First-principles data

At the r2SCAN level, Ni1 Pd6 Zn1 in P4/mmm shows a spin polarisation at Fermi level of -27 %. At the r2SCAN+rVV10 level, F5 O2 Rh1 in C2/m shows a spin polarisation at Fermi level of -98 %. According to r2SCAN+U, Bi2 Fe1 O6 Sr1 in R3 has a spin polarisation at Fermi level of -93 %. At the r2SCAN+U+rVV10 level, Br4 I2 Mn1 Tl2 in C2/m shows a spin polarisation at Fermi level of -32 %.